First-principles data

According to r2SCAN with HSE06 band edges, an interstitial titanium atom (Ti_i) in ordered Ga0.75Al0.25P (P-43m) (atomically ordered alloy) (remark: a lower state may be missing; less sure for a partly filled d or f shell; a charge may not be stable; an unsure finite-size correction) has an ε(4+/3+) − E_v of 0.00 eV, an E_c − ε(4+/3+) of 2.29 eV, an ε(3+/2+) − E_v of 0.22 eV and an E_c − ε(3+/2+) of 2.06 eV.
At the hybrid DFT (HSE06) level, an interstitial tungsten atom (W_i) in baddeleyite-type HfO2 (total magnetization (μB): 1 for q = +5, 0 for q = +4) (remark: the spin is unsure; an unsure charge correction) shows an ε(5+/4+) − E_v of 1.86 eV and an E_c − ε(5+/4+) of 3.86 eV.